According to LAK on r2SCAN geometries, a Ga atom (bonded to 4 O at 1.78 to 1.87 Å) in amorphous In-Ga-Zn oxide (In:Ga:Zn = 2:3:1) (defect-free, quenched sample 4) (remark: such values missed their lab check; a learned potential made the glass) has a ⁷¹Ga quadrupolar coupling constant C_Q of -15.6 MHz.

At the LAK on r2SCAN geometries level, a Ga atom (bonded to 6 O; 2.53 Å from the defect) at interstitial H (charge +1; as a hydroxyl; nearest metals Ga at 2.3 Å, In at 2.4 Å, Ga at 2.5 Å, In at 2.7 Å and Ga at 2.8 Å) in amorphous indium-gallium oxide (1:5 In:Ga) (remark: such values missed their lab check; a learned potential made the glass) shows a ⁷¹Ga quadrupolar coupling constant C_Q of 13.5 MHz.

At the r2SCAN with semicore states level, a Ga atom (bonded to 5 O at 1.88 to 1.95 Å) in amorphous indium-gallium oxide (2:1 In:Ga) (no defects, quench #7) (remark: such values missed their lab check; a learned potential made the glass) shows a ⁷¹Ga quadrupolar coupling constant C_Q of 21.8 MHz.

According to HSE06 on r2SCAN geometries, a Ga atom (bonded to 5 O; 3.82 Å from the defect) at interstitial H (charge -1; as H on metal; nearest metals Ga at 1.6 Å, Ga at 2.5 Å, Ga at 3.0 Å, Ga at 3.2 Å and Ga at 3.3 Å) in amorphous form of Ga2O3 (remark: such values missed their lab check; a learned potential made the glass; usually not the lowest form at this charge; includes a lasting rearrangement of the glass) has a ⁷¹Ga quadrupolar coupling constant C_Q of 11.7 MHz.